NbRu2IrO8 (#44), under an applied pressure of 10 GPa
functional: DFT (PBE)
density of states within about 0.4 eV of the Fermi level: 0.464 states/eV per atom